Simulation summary

trigonal CuSc2GeO5 [#156] by r2SCAN+rVV10 → volume 11.9 Å³ per atom
monoclinic Ba2Si3O8 [#12] by HSE06+BSE → refractive index at 589 nm with excitons 1.890 [expt.: Ba2Si3O8 (orthorhombic): refractive index 1.62 (single crystal, at 589 nm, least principal value)]
trigonal Zn2LaSrSi2 [#164], +2.25% biaxial strain in the (0001) plane, other dimensions held by HSE06 hybrid DFT → density of states within about 0.2 eV of the Fermi level 0.319 states/eV per atom
tetragonal VMo2Si2 [#127], -2.4% biaxial strain in the (001) plane by PET-MAD-S 1.6 (machine-learned potential) → energy relative to the unstrained cell 17.46 meV/atom, mean in-plane stress, positive in tension -8.885 GPa
N [P-1], at 3 GPa by HSE06+D3(BJ) → mean electron effective mass 1.02 electron masses
cubic Co3W [#223], spins alternating (111) planes by v2-sregTM → net magnetic moment 0.03 μB per atom
Ti2NbMn3 [P4/mmm] by r2SCAN meta-GGA → volume 13.4 Å³ per atom
HgZnSn2Sb4 [Aem2] by HSE06 hybrid DFT (remark: doubtful: it includes the strain energy of another functional's geometry) → energy relative to the I-4 order 20.76 meV/atom
monoclinic Cr10W [#12], +1% biaxial strain in the (010) plane by HSEsol → density of states within about 0.4 eV of the Fermi level 0.448 states/eV per atom
Y2S2Te [P-3m1] by HSE06 hybrid DFT → computed band gap 2.42 eV
BeMg7S6Se2 [P3m1] by PET-MAD-S 1.6 (machine-learned potential) → shear modulus (Hill average) 18.67 GPa, Young's modulus (Hill average) 50.52 GPa, elastic constant C11 81.07 GPa, elastic constant C12 48.53 GPa, elastic constant C13 37.40 GPa, elastic constant C33 106.5 GPa
monoclinic CrNbHfN3 [#15] by HSE06 hybrid DFT (remark: doubtful: it includes the strain energy of another functional's geometry) → formation energy -1.15 eV per atom
orthorhombic Cu3PSe4 [#31], +3% uniaxial strain along [100], other dimensions held by SevenNet-l3i5 (machine-learned potential) → energy relative to the unstrained cell 4.518 meV/atom, uniaxial stress, positive in tension 2.245 GPa
C6F8O4 [P-1], at 3 GPa by HSE06+D3(BJ) → volume 10.6 Å³ per atom
rhombohedral SnNiCu2 [#160] by r2SCAN meta-GGA → lattice constant a 4.242 Å, lattice constant c 20.81 Å, density 9.357 g/cm³, mean distance to the nearest neighbour 2.561 Å, shortest distance from Sn to its first shell of neighbours 2.549 Å, longest distance from Sn to its first shell of neighbours 3.069 Å
SrNiF6 [R-3] by DFT (PBEsol) → formation energy -2.42 eV per atom